perovskite SrTiO₃/LaScO₃ (111) superlattice, repeating sequence of 2 then 2 cation planes, unstressed cell
functional: r²SCAN+rVV10
remark: not checked against measurements
relative energy ΔE referenced to 0.5 perovskite SrTiO₃ and 0.5 perovskite LaScO₃: 38.6 meV per formula unit